DFT results

optB88-vdW//rev-vdW-DF2 predicts that the Langmuir–Hinshelwood step acac(a) + NH3(a) → Hacac(a) + NH2(a) over Ru(0001) (Hacac: acetylacetone (enol), acac: acetylacetonate) (remark: not checked against measurements) has a surface reaction energy ΔE, each adsorbate in its own cell of 0.43 eV.
optB88-vdW//rev-vdW-DF2 predicts that the reaction CH2CC* + O* → CHCC* + OH* on Mo(321) (remark: not checked against measurements) has a surface reaction energy ΔE, each adsorbate in its own cell of 0.24 eV.